Simulation summary

As–Cs pair (neutral atoms, isolated), energy: CM frame, scattering: classical, potential: repulsive part, state: lowest found by scalar-relativistic MP2 (remark: not checked against measurements) → momentum-transfer cross section (at 100 eV) 5.26 Å², momentum-transfer cross section (at 300 eV) 3.22 Å²
Mg–Mn pair (neutral atoms, isolated), energy: CM frame, scattering: classical, potential: repulsive part, state: lowest found by scalar-relativistic ωB97M-V (remark: not checked against measurements) → momentum-transfer cross section (at 100 eV) 2.95 Å², momentum-transfer cross section (at 300 eV) 1.64 Å², momentum-transfer cross section (at 1000 eV) 0.744 Å², momentum-transfer cross section (at 3000 eV) 0.340 Å²
an isolated pair of neutral Co and Pb atoms, lowest electronic state found, classical scattering by the repulsive part of the potential, by centre-of-mass energy by scalar-relativistic LDA (remark: not checked against measurements) → momentum-transfer cross section (at 100 eV) 4.66 Å², momentum-transfer cross section (at 300 eV) 2.99 Å², momentum-transfer cross section (at 1000 eV) 1.67 Å², momentum-transfer cross section (at 3000 eV) 0.929 Å²
an isolated pair of neutral Tc and Os atoms, lowest electronic state found, classical scattering by the repulsive part of the potential, by centre-of-mass energy by scalar-relativistic PBE0 (remark: not checked against measurements) → momentum-transfer cross section (at 100 eV) 4.73 Å², momentum-transfer cross section (at 300 eV) 3.26 Å², momentum-transfer cross section (at 1000 eV) 1.96 Å², momentum-transfer cross section (at 3000 eV) 1.10 Å²
Mn–Sr pair (neutral atoms, isolated), energy: CM frame, scattering: classical, potential: repulsive part, state: lowest found by scalar-relativistic LDA (remark: not checked against measurements) → momentum-transfer cross section (at 100 eV) 3.74 Å², momentum-transfer cross section (at 300 eV) 2.37 Å², momentum-transfer cross section (at 1000 eV) 1.31 Å², momentum-transfer cross section (at 3000 eV) 0.661 Å²
an isolated pair of neutral Mn and Bi atoms, lowest electronic state found, classical scattering by the repulsive part of the potential, by centre-of-mass energy by scalar-relativistic LDA (remark: not checked against measurements) → momentum-transfer cross section (at 100 eV) 4.85 Å², momentum-transfer cross section (at 300 eV) 3.05 Å², momentum-transfer cross section (at 1000 eV) 1.67 Å², momentum-transfer cross section (at 3000 eV) 0.913 Å²
an isolated pair of neutral Tc and Sn atoms, lowest electronic state found, classical scattering by the repulsive part of the potential, by centre-of-mass energy by scalar-relativistic ωB97M-V (remark: not checked against measurements) → momentum-transfer cross section (at 100 eV) 5.31 Å², momentum-transfer cross section (at 300 eV) 3.36 Å², momentum-transfer cross section (at 1000 eV) 1.88 Å², momentum-transfer cross section (at 3000 eV) 1.03 Å²
an isolated pair of neutral Si and Tl atoms, lowest electronic state found, classical scattering by the repulsive part of the potential, by centre-of-mass energy by scalar-relativistic Hartree-Fock (remark: not checked against measurements) → momentum-transfer cross section (at 100 eV) 4.23 Å², momentum-transfer cross section (at 300 eV) 2.61 Å², momentum-transfer cross section (at 1000 eV) 1.38 Å², momentum-transfer cross section (at 3000 eV) 0.689 Å²